According to PET-MAD-S 1.6 (machine-learned potential), B2 PdAl [Pm-3m] has a V/N of 14.2 Å3/atom.
According to r2SCAN+D3(BJ), gamma-InSe [R3m] (-1% biaxial strain in the (0001) plane) (remark: without LO-TO splitting) has a maximum zone-center phonon frequency (no LO-TO splitting) of 233 1/cm. Experimentally, unstrained InSe (γ (3R), R3m) has a highest zone-centre phonon of 225 cm⁻¹ (single crystal, A1 nonpolar mode, Raman scattering).
At the SCAN+rVV10 level, CsNaTe [P4/nmm] shows a calculated bandgap of 2.46 eV.
At the DFT-r2SCAN level, ordered Sc0.25Al0.75N [P3m1] (-3% isotropic strain within the (0001) plane) shows a calculated bandgap of 3.24 eV.
At the DFT-PBEsol level, Mg4GeSe5 [I4/m] shows a hole effective mass (harmonic mean over directions) of 0.217 m0, a GH of 41.95 GPa, a Hill Young's modulus EH of 103.6 GPa, a highest Γ-point phonon frequency of the simulation cell of 235.6 1/cm, a Hill-averaged Poisson ratio of 0.234 and a polycrystalline longitudinal sound velocity of 5.157 km s⁻¹.
According to DFT-r2SCAN, CuSi [Immm] has a unit-cell parameter a of 2.508 angstrom, a b-axis lattice constant of 3.645 angstrom, a lattice constant c of 12.10 angstrom, a density ρ of 5.503 g cm⁻³ and a mean distance to the closest neighbouring atom of 2.416 angstrom.
At the r2SCAN-L level, platinum monoboride [I41/amd] shows an electronic density of states near the Fermi level (within about 0.2 eV) of 0.339 states/eV per atom.
According to vdW-DF, Tl2Al2SeTe3 [P3m1] (remark: without LO-TO splitting) has a maximum zone-center phonon frequency (no LO-TO splitting) of 322 1/cm.
According to DFT-HSE06, Ti6In2N [P4/mmm] has a calculated bandgap of 0.00 eV.
At the DFT-PBEsol level, ordered In0.25Ga0.5Al0.25As [I-42m] shows a V/N of 24.0 Å3/atom.
According to TM, NaTaF6 [Fm-3m] has a calculated smallest direct gap of 6.365 eV.
At the DFT-HSE06 level, SrTiPt2Al [I-4m2] shows a ΔEf of -0.93 eV per atom.
According to DFT-r2SCAN, BaPb3Ga4O10 [P1] has a lowest Γ-point phonon frequency excluding acoustic modes (imaginary reported as negative) of 30.76 1/cm, a one-third of the trace of the high-frequency dielectric tensor of 4.465 and a direction-averaged n(0) of 2.113.
According to DFT-PBEsol, NiAg3 [C2/m] has a total magnetic moment per atom of 0.05 μ_B/atom.
At the LAK level, CaIrAg [Imma] (remark: doubtful: it includes the strain energy of another functional's geometry) shows a ΔEf of -0.23 eV per atom.
At the LAK level, cubic BaFeO3 (+1.2% isotropic strain within the (111) plane) shows a calculated bandgap of 0.00 eV.
At the DFT-r2SCAN level, ordered Mg0.4Cd0.4Hg0.2Se0.2Te0.8 [Cm] (-3% isotropic strain within the (010) plane) shows an energy difference ΔE with respect to the unstrained lattice of 11.99 meV per atom and a mean in-plane normal stress in the tension-positive convention of -1.903 GPa.
At the PET-MAD-S 1.6 (machine-learned potential) level, Ra2LaBiO6 [C2/m] shows a bulk modulus B0 of 111 GPa.
At the DFT-PBEsol level, SrAgBi [P63mc] (on the lattice of CaAgBi) shows a lowest Γ-point phonon frequency excluding acoustic modes (imaginary reported as negative) of 68.29 1/cm.
According to DFT-PBEsol, Fe5S4 [I4/m] has a V/N of 12.0 Å3/atom.
According to HSE06+BSE, CIN [R3m] (at 4 GPa) has a lowest direct exciton binding energy of 1.000 eV, a lowest bright exciton energy of 4.482 eV and a RI at 589 nm (incl. excitons) of 2.237.
At the DFT-PBEsol level, Cs2TlVSe4 [I-42m] (at 0.5 gigapascals) shows a calculated smallest direct gap of 1.631 eV.
At the DFT-PBEsol level, Mg2ZnN2 [I4/mmm] (+2% strain along [100], no Poisson relaxation) shows an energy difference ΔE with respect to the unstrained lattice of 3.402 meV per atom and a uniaxial stress (tension positive) of 4.650 GPa.
According to HISS, Sr2PtAl [R3m] (+2% axial strain in the [11-20] direction) has an electronic density of states near the Fermi level (within about 0.2 eV) of 0.650 states/eV per atom, a ⟨vF⟩ of 5.420 10⁵ m/s and a uniaxial stress (tension positive) of 0.673 GPa.
At the DFT-r2SCAN level, LiCu3TiTe4 [P-43m] shows a hole effective mass (harmonic mean over directions) of 0.455 m0.
According to DFT-r2SCAN, ordered In0.4Al0.6As0.6P0.4 [R3m] (at 1.5 gigapascals) has a calculated bandgap of 1.79 eV.
According to PBEsol+DMFT, manganese nickel nitride [P-4m2] has a calculated bandgap of 0.00 eV.
According to DFT-r2SCAN, barium hexafluorostannate [R-3m] (-1% axial strain in the [11-20] direction) (remark: without LO-TO splitting) has a maximum zone-center phonon frequency (no LO-TO splitting) of 587 1/cm.
At the r2SCAN+D3(BJ) level, pyrite-type cadmium peroxide (-3.6% isotropic strain within the (110) plane) shows a calculated bandgap of 1.89 eV.
At the PBEsol+DMFT level, TiWCN [Amm2] shows a largest long-lived d-shell local moment in the paramagnetic state of 0.219 μ_B, a largest unscreened (instantaneous) d-shell local moment of 1.513 μ_B and a quasiparticle mass enhancement 1/Z of 1.174.
According to r2SCAN+D3(BJ), ordered VTe0.5Se1.5 [P-3m1] (remark: doubtful: the cell and its end members may not have kept one structure) has a mixing enthalpy with respect to P-3m1 VTe2 and P-3m1 VSe2 of 3.228 meV per atom.
According to DFT (LDA), BaGaSb [P3m1] (remark: without LO-TO splitting) has a maximum zone-center phonon frequency (no LO-TO splitting) of 170 1/cm.